First-principles data

Task: estimate the r2SCAN result for monoclinic Cd2Si2AsP3 [C2, monoclinic].
Answer: bulk modulus 79 GPa

Q: What does Boltzmann equation in PET-OMat, on a structure that the potential relaxed and DFT didn't give for rhombohedral KBa3Ce3PaAs8 [R-3m, rhombohedral] (temperature: 300)?
A: The mean lattice thermal conductivity at 300 K by the Boltzmann equation in a learned potential is 3.47 W/(m K), the lattice thermal conductivity in its best direction at 300 K by the Boltzmann equation in a learned potential is 4.13 W/(m K), the lattice thermal conductivity in its worst direction at 300 K by the Boltzmann equation in a learned potential is 3.15 W/(m K), the ratio of the best direction's lattice thermal conductivity to the worst's at 300 K by the Boltzmann equation in a learned potential is 1.31, the mean lattice thermal conductivity with one isotope of each element at 300 K by the Boltzmann equation in a learned potential is 3.49 W/(m K) and the mean width of the phonons, as a share of their frequency, at 300 K by the Boltzmann equation in a learned potential is 0.85 %.

Task: estimate the r2SCAN+U result for rhombohedral AgCuCo2O4 [R-3m, rhombohedral].
Answer: formation energy -1.00 eV/atom

Q: What does MPB, on r2SCAN with the gap of G0W0@r2SCAN give for Lu3Mg2GaTi2O12 [I41/acd] (gap: G0W0)?
A: The shortest wavelength at which a waveguide's dispersion is anomalous is 539 nm.